Simulation summary

| Crystal | Space group | Case | Theory | Remark | Result |
|---|---|---|---|---|---|
| rhombohedral Ca$_3$Cu$_2$Al$_7$(0001) surface | #166 | - | r²SCAN | on (0001), next to Al and Ca | r2SCAN H$_2$* dissociation barrier 0.61 eV; r2SCAN activation energy for H$_2$ dissociation from the gas phase 0.513 eV; H$_2$ dissociated-state energy with the fragments next to each other (r2SCAN meta-GGA) -0.39 eV; transition-state energy E$_{TS}$ for dissociative adsorption of H$_2$ (r²SCAN) 0.51 eV |
| trigonal ScHf$_2$N$_3$ | #164 | - | r2SCAN+rVV10 | - | formation energy -2.12 eV atom⁻¹ |
| orthorhombic GdO(NO$_2$) | #67 | (001) surface | r2SCAN+rVV10 | the crystal distorts in a learned potential | electron affinity (semilocal DFT) 5.38 eV; VBM depth below vacuum (semi-local functional) 7.62 eV |
| tetragonal Be$_2$SnSiP$_4$ | #82 | - | HSE | - | theoretical direct band gap 1.92 eV |